DFT results

According to HSE06 ΔSCF on r2SCAN geometries, a nearest-neighbor B<sub>Si</sub>–Cu<sub>i</sub> pair in alpha-quartz SiO<sub>2</sub> (charge 0, atom: Cu with 4 O at 2.00 to 2.41 Å and 1 B at 2.59 Å, part of the defect) (remark: such values missed their lab check, which had only other elements) has a core-level Cu 2p binding-energy shift (relative to interstitial Cu at charge +1) of -1.62 eV.